| crystal | space group | functional | iron 3d occupation number per atom | iron 3d band centre (filled states only, Fermi level at zero) [eV] | nickel 3d occupation number per atom | nickel 3d band centre (filled states only, Fermi level at zero) [eV] |
|---|---|---|---|---|---|---|
| Fe2Ni7 | P-62m, No. 189 | r2SCAN meta-GGA | 6.7 | -3.22 | 8.8 | -2.25 |